Computed values

compound	symmetry	case	expt.	theory	remark	result
Co3 Rh1	#187	-	-	r²SCAN	-	DOS within ~0.4 eV of EF 0.878 states/eV per atom; spin polarization around the Fermi energy -59.10 %; highest spin moment of any atom 1.978 μB
Pd6SiGe2	P-6	-	-	GGA-PBEsol	-	E_form -0.63 eV per atom
Pt3 S2 Se4	#164	neutral H interstitial defect, calculated in a cell of 36 atoms	-	GFN1-xTB (tight binding)	-	DOS within ~0.4 eV of EF 0.304 states/eV per atom
ZrTiN2	P-6m2	(11-20) surface, 6.2 Å film	-	DFT-LDA	doubtful: it includes the strain energy of another functional's geometry	surface energy σ 2.78 J/m^2
RuCo3Al4	P4/mmm	neutral Co-on-Al antisite (8-fold site), 32-atom cell	-	GGA-PBEsol	doubtful	total spin moment ms of the cell 4.413 μB
α-FeSO4	Cmcm	-	ordered moment = 4.1 μB (CrVO4 type, for Fe)	HSE	-	highest spin moment of any atom 3.723 μB
Mg1 O2 Sn1	#6	neutral vacancy on the O sublattice (site 4 of 6), pure-element reservoirs, 24-atom supercell	-	vdW-DF	doubtful: it includes the strain energy of another functional's geometry	formation enthalpy 6.25 eV
In2GaN3	P3m1	neutral H interstitial, 36-atom cell, from the pure elements	-	r²SCAN	doubtful: it includes the strain energy of another functional's geometry	formation enthalpy 1.37 eV
Pb1 S1	-	film with its surfaces parallel to the (001) planes, ~12 Å thick, outermost Pb replaced by Cd	-	optB86b-vdW	-	ionization energy 5.06 eV
TeO2	P43212	(001) surface, 7.4 Å film	-	GGA-PBEsol	-	average nearest-neighbor distance ⟨dNN⟩ 1.899 Å; slab thickness d between the centres of the outermost atoms 5.758 Å; shortest nearest-neighbor distance 1.897 Å
Ge3Si3N8	C2	neutral N vacancy (site 3 of 4), 28-atom cell	-	GGA-PBEsol	doubtful	total spin moment ms of the cell 1 μB
In2 Te3	#166	-	-	PBEsol+D3	-	DOS within ~0.2 eV of EF 0.273 states/eV per atom
ordered W0.5Mo0.5Se2	#59	nanosheet, 2-layer-thick film	-	optB88-vdW	-	ionization energy 5.30 eV
Cs1 K1 Pt4 Se6	#160	-	-	GGA-PBEsol	-	longitudinal wave velocity of the polycrystalline aggregate 2.478 km/s; transverse elastic wave velocity in the polycrystal 1.356 km/s; ΘD (elastic) 150.6 K
Hf2 S6 Zr1	#148	nanosheet, 2-layer-thick film	-	GGA-PBE	-	EA 5.27 eV
Hf1 Nb1 O8 Ti1 V1	#8	-	-	GGA-PBE	-	magnetic moment 0.17 Bohr magnetons per atom